Computed values

| compound | case | functional | remark | binding energy (positive if bound) relative to interstitial F 5.1 Å into the Al0.25Ga0.75N (Fermi level at the VBM of Al0.25Ga0.75N) [eV] |
|---|---|---|---|---|
| V_N–F complex near the Al₂O₃/Al₀.₂₅Ga₀.₇₅N(0001) interface | 1.5 Å inside Al₀.₂₅Ga₀.₇₅N from interface 1, Al₂O₃/Al₀.₂₅Ga₀.₇₅N on the (0001) Ga face | HSE06 hybrid DFT | one site in one model; the defect moves or rebonds away from this site; a lower state of another sort isn't counted; not checked against measurements | 4.13 |